With DFT (PBEsol), we obtain for a (100)-cut slab of Mo₃Ti₂ (approximately 13 Å thick, {211} in cubic notation, with tantalum replacing the outermost titanium) a mean distance to the nearest neighbour of 2.623 Å, a height between the outermost atoms of 11.21 Å and a distance from a replaced site to the nearest atom of the rest of the film of 2.558 Å.
Calculations on the (010) surface of Ge5STe4 (Cm) (4.1 Å film) with DFT-LDA yield a mean distance to the nearest neighbour of 2.630 Å, a distance between the film's outermost nuclei of 2.367 Å and a shortest distance between two atoms of 2.379 Å.